Ga6N3P2As (space group P3m1) was studied in LDA, where its N(E) within ~0.4 eV of EF equals 0.076 states/eV per atom.
Ti3W3C5 (space group Cm) (+2.4% biaxial strain in the (001) plane) was studied in optB88-vdW, where its N(E) within ~0.4 eV of EF equals 0.381 states/eV per atom.
NbW3SSe7 (space group P3m1) was studied in PBE (remark: doubtful), where its N(E) within ~0.4 eV of EF equals 0.211 states/eV per atom.
Within r2SCAN, Ir3Ge7-type Mo3Sb7 (uniaxial [111] strain of +1.5%) is found to have a N(E) within ~0.4 eV of EF of 0.815 states/eV per atom, a strain energy Es of 2.549 meV per atom and an axial stress under uniaxial loading (tensile positive) of 2.511 GPa.
ordered Ni2Ge0.75Si0.25 (space group Pmm2) (uniaxial [010] strain of -1.5%) was studied in r2SCAN, where its N(E) within ~0.4 eV of EF equals 0.530 states/eV per atom, its strain energy Es equals 2.285 meV per atom and its axial stress under uniaxial loading (tensile positive) equals -4.384 GPa.
Ni5Cu3In4 (space group P3m1) was studied in LAK, where its N(E) within ~0.4 eV of EF equals 0.514 states/eV per atom.
TaVN2 (space group P-6m2) (P-6m2 ordered phase, 33% dissimilar pairs) was studied in LDA, where its N(E) within ~0.4 eV of EF equals 0.571 states/eV per atom.
Ag3Cu9Sn4 (space group Pm) (+4.5% uniaxial strain along [001], other dimensions held) was studied in PBE (remark: doubtful), where its N(E) within ~0.4 eV of EF equals 0.282 states/eV per atom and its strain energy Es equals 10.12 meV per atom.
TaNbMo2Al12 (space group Pmmm) ((001) in-plane biaxial strain of +3%, no out-of-plane cell relaxation) was studied in r2SCAN, where its N(E) within ~0.4 eV of EF equals 0.380 states/eV per atom, its strain energy Es equals 28.81 meV per atom and its average of the two in-plane principal stresses (tension taken as positive) equals 9.421 GPa.
Within PBEsol, InNa3O2 (space group Pmmm) is found to have a N(E) within ~0.4 eV of EF of 0.247 states/eV per atom.
PbSiGe2 (space group P3m1) ((0001) in-plane biaxial strain of +1.6%, no out-of-plane cell relaxation) was studied in r2SCAN, where its N(E) within ~0.4 eV of EF equals 0.141 states/eV per atom.
Within r2SCAN, Pb3Hf2NbO9 (space group P4/mmm) (remark: doubtful) is found to have a N(E) within ~0.4 eV of EF of 0.206 states/eV per atom.
Within LDA, In4Ga3N3Sb4 (space group Cm) (at 1.5 GPa) is found to have a N(E) within ~0.4 eV of EF of 0.148 states/eV per atom.
AlB2As3 (space group P3m1) was studied in LDA, where its N(E) within ~0.4 eV of EF equals 0.229 states/eV per atom.
Within PBEsol, LiCo6Bi4 (space group P-6m2) is found to have a N(E) within ~0.4 eV of EF of 1.072 states/eV per atom, a degree of spin polarisation around EF of -36.36 % and a maximum spin magnetic moment on a single atom of 1.189 Bohr magnetons.
Within optB88-vdW, RuCo2NiSi8 (space group Cm) (8 GPa) is found to have a N(E) within ~0.4 eV of EF of 0.349 states/eV per atom.
Co3Ag2Cu (space group P3m1) (+1.6% biaxial strain in the (0001) plane) was studied in PBE, where its N(E) within ~0.4 eV of EF equals 0.855 states/eV per atom, its degree of spin polarisation around EF equals -61.41 %, its maximum spin magnetic moment on a single atom equals 1.754 Bohr magnetons, its strain energy Es equals 5.731 meV per atom and its average of the two in-plane principal stresses (tension taken as positive) equals 4.018 GPa.
spinel MgNi2O4 (ferromagnetic) was studied in r2SCAN, where its N(E) within ~0.4 eV of EF equals 0.441 states/eV per atom, its degree of spin polarisation around EF equals 99.99 % and its maximum spin magnetic moment on a single atom equals 0.946 Bohr magnetons.
Ti2NbVO8 (space group Pmmm) (+2% biaxial strain in the (100) plane, other dimensions held) was studied in PBEsol, where its N(E) within ~0.4 eV of EF equals 0.417 states/eV per atom, its degree of spin polarisation around EF equals 59.88 %, its maximum spin magnetic moment on a single atom equals 1.260 Bohr magnetons, its strain energy Es equals 11.46 meV per atom and its average of the two in-plane principal stresses (tension taken as positive) equals 8.717 GPa.
Within r2SCAN, Ba2LaCu3O7 (space group Pmmm) (10 GPa) is found to have a N(E) within ~0.4 eV of EF of 0.255 states/eV per atom.
NbTiMo2Te8 (space group Pmm2) was studied in rVV10, where its N(E) within ~0.4 eV of EF equals 0.656 states/eV per atom.
Ba2FeNbO6 (space group Amm2) (ferromagnetic) was studied in r2SCAN, where its N(E) within ~0.4 eV of EF equals 0.108 states/eV per atom, its degree of spin polarisation around EF equals -48.38 % and its maximum spin magnetic moment on a single atom equals 3.988 Bohr magnetons.
ordered ReTe1.75S0.25 (space group Cm) was studied in PBE, where its N(E) within ~0.4 eV of EF equals 0.338 states/eV per atom.
Mn3FeNi12 (space group P4/mmm) was studied in PBEsol, where its N(E) within ~0.4 eV of EF equals 0.937 states/eV per atom, its degree of spin polarisation around EF equals 5.65 % and its maximum spin magnetic moment on a single atom equals 2.949 Bohr magnetons.
Within rev-vdW-DF2, TiPt3Se8 (space group C2/m) (biaxially strained by -2.4% in the (100) plane) is found to have a N(E) within ~0.4 eV of EF of 0.345 states/eV per atom, a strain energy Es of 10.14 meV per atom and an average of the two in-plane principal stresses (tension taken as positive) of -3.123 GPa.
Within r2SCAN, TiWAlC (space group P-3m1) is found to have a N(E) within ~0.4 eV of EF of 0.336 states/eV per atom.
TaPI (space group P-6m2) (+3% shear deformation between [11-20] and [1-100]) was studied in optB88-vdW, where its N(E) within ~0.4 eV of EF equals 0.579 states/eV per atom.
Ga5AlN5Sb (space group P3m1) was studied in PBEsol, where its N(E) within ~0.4 eV of EF equals 0.114 states/eV per atom.
Within PBE, ZrWO2 (space group P-6) (at 2 GPa) is found to have a N(E) within ~0.4 eV of EF of 0.571 states/eV per atom.
V3Al2N (space group P4132) was studied in r2SCAN, where its N(E) within ~0.4 eV of EF equals 0.548 states/eV per atom.
NbWMo2S8 (space group Pmm2) (-3% uniaxial strain along [010], other dimensions held) was studied in rev-vdW-DF2, where its N(E) within ~0.4 eV of EF equals 0.239 states/eV per atom, its strain energy Es equals 4.180 meV per atom and its axial stress under uniaxial loading (tensile positive) equals -2.385 GPa.
Hf4VTa5Si6 (space group P3) was studied in PBEsol, where its N(E) within ~0.4 eV of EF equals 0.683 states/eV per atom.